DFT results

With HSE06 on r2SCAN geometries, we obtain for an H atom (neighbours In at 1.77 Å (which has 4 O), In at 2.00 Å (5 O); nearest O at 2.24 and 2.40 Å) at interstitial H (charge -1; as H on metal; nearest metals In at 1.8 Å, In at 2.0 Å, Zn at 2.5 Å, Zn at 2.7 Å and In at 2.9 Å) in In-Ga-Zn oxide (amorphous, 5:1:3 metal atomic ratio) (remark: such values missed their lab check, which had only other elements; a learned potential made the glass; usually not the lowest form at this charge) a C_Q(²H) of 0.057 MHz and an asymmetry parameter of the nuclear quadrupole interaction of 0.34.
Calculations on Ge/Pd(100) (single adatom) with DFT (PBEsol) (remark: the same calculation in r2SCAN+rVV10 missed its lab check on barriers) yield an Ed (hopping, easiest direction) of 1.211 eV and an Ea (exchange mechanism, adatom with surface atom) of 0.768 eV.
With RPBE, we obtain for adsorbed Fe cluster of size n = 2 on Ta(110) (most stable structure located, not reacted with the substrate) (remark: the same calculation in r2SCAN+rVV10 missed its lab check) an Eb/n relative to isolated adatoms (positive = attractive) of 0.04 eV, an E_(N−1) + E1 − EN (adsorbed clusters and isolated adatom) of 0.09 eV, a ΔE per atom relative to bulk metal of 0.25 eV and an energy released per atom on forming the adsorbed cluster from free gas-phase atoms (positive if exothermic) of 4.02 eV.
Calculations on Ga on Hf's site next to La on Zr's site in HfZrO4 (Pc) (polar orthorhombic phase, Hf and Zr in alternate (001) planes, charge -1, spin 1/2, about C1 symmetry, nucleus: O with 2 Zr at 2.05 to 2.16 Å and 1 Hf at 2.13 Å, 2.68 Å from the atom with the most spin) with PBEsol on HSE06 geometries (remark: this charge is never the stable one) yield an isotropic hyperfine interaction with the oxygen-17 nucleus of -1.43 MHz, an anisotropic ¹⁷O hyperfine coupling constant b (A∥ = a + 2b) of -4.18 MHz, a quadrupolar coupling constant χ of oxygen-17 of 1.28 MHz and an atomic spin population (Voronoi partitioning) of 0.025 electrons.
With hybrid DFT (HSE06), we obtain for the N–N complex (N(O)–N(O)) in rutile GeO2 (energetically preferred configuration in each charge state) (remark: not checked against measurements) a relaxation volume ΔV_rel of the -1 charge state, Fermi energy at the valence band edge of 5.0 Å3 and a relaxation volume at charge -1, Fermi level at the bottom of the conduction band of -3.5 Å3.
Calculations on a single Sb adatom on bare RuAl(110) with r2SCAN+rVV10 (remark: not checked against measurements; the program warned about an electronic state; the slab's magnetism may be an artefact) yield an adsorption energy relative to the free atom (negative = bound) of -4.348 eV.
With ωB97M-V/SMD//B3LYP-D4 with 12 explicit outer waters, we obtain for the complexation reaction [Ge(H2O)4]²⁺ + F⁻ → [GeF(H2O)2]⁺ + 2 H2O in water (remark: this method missed its lab check; the method's mean absolute error on like measurements is 2.5 log units) a log₁₀ K_bind (25 °C) of 8.8 and a standard Gibbs free energy change for the reaction at 25 °C of -50.3 kJ/mol.
With DFT (r2SCAN), we obtain for a Zn atom (bonded to 4 O; to 6 O without the defect; 2.60 Å from the defect) at an O vacancy (charge 0; the missing O was bonded to 3 Ga and 1 Zn; nearest metals Ga at 1.4 Å, Ga at 1.8 Å, Zn at 2.6 Å, Ga at 2.8 Å and Ga at 3.5 Å) in amorphous gallium-zinc oxide (5:1 Ga:Zn) (remark: not checked against measurements; a learned potential made the glass; includes a lasting rearrangement of the glass; with the core hole its sign may differ) an initial-state zinc 1s core-electron binding energy minus its mean value in the film without defects of -0.07 eV and a Zn 1s binding energy shift in the initial-state approximation, relative to the same atom without the defect of -0.07 eV.